Calculated properties

MgPd₄Au [Cmmm] was studied in r2SCAN meta-GGA, where its mean atomic volume equals 15.5 Å³ per atom. Li₁₂Fe₄SbO₃(HPO₄)₃(PO₄)₄(OH) [P1] was studied in r2SCAN+U (remark: the magnetic order is undecided), where its maximum on-site magnetic moment equals 3.48 μB, its magnetisation μ_0M equals 0.00 T and its E(lowest non-FM order) − E(FM) equals -1 meV per magnetic atom. Within r2SCAN meta-GGA, the bcc chromium (100) surface is found to have a γ_surf of 2.42 J m⁻². Experiment gives Cr (Im-3m) a mean surface energy of 2.3 J/m² (solid-vapor, at the melting point). Within r2SCAN+rVV10, Fe2Co13 [P-1] is found to have a mean atomic volume of 10.8 Å³ per atom. Ca₅MgO₆ [C2/m] was studied in HSE06 hybrid DFT, where its calculated bandgap equals 5.58 eV. The (210) surface of TiPtSi [Pnma] was studied in RPBE, where its RPBE adsorption energy of O equals -1.628 eV. A neutral sulfur monovacancy in HgCdTeS [R3m] (sulfur-rich environment) was studied in r2SCAN+rVV10, where its E_form equals 1.85 eV. La16Mo7TeO48 [Cm] was studied in HSEsol, where its calculated bandgap equals 4.45 eV. Within HSE06, as a correction to r2SCAN+rVV10, the Sr₂NiH₅ (100) surface [I4mm] (remark: a learned potential puts a cut that couldn't be used 0.17 J/m² lower) is found to have an ionisation potential at the HSE06 level of 3.61 eV and a hybrid-functional (HSE06) electron affinity at the most stable facet of 2.67 eV. Ca2HfO4 [Pbca] was studied in r2SCAN meta-GGA, where its mean atomic volume equals 13.7 Å³ per atom. W₅Ge₃ [I4/mcm] was studied in r2SCAN meta-GGA, where its modulus of rigidity equals 97 GPa and its modulus of elasticity equals 259 GPa. Within RPA on RPBE's orbitals, for PBEsol's lowest face, YZrSn [P4/nmm] is found to have a γ_RPA of 0.91 J m⁻². ScSbSe₃ [R3m] was studied in optB86b-vdW, where its magnetic moment equals 0.00 μ_B/atom. Pr4C2Br5 [C2/m] was studied in r2SCAN+rVV10, where its bulk modulus K equals 33 GPa. Ba₅GaI₄ [I4/m] was studied in r2SCAN+rVV10, where its formation energy per atom equals -1.41 eV/atom. Within HSE06 hybrid DFT, RbHgI₃ [P2₁/c] is found to have a calculated bandgap of 3.08 eV.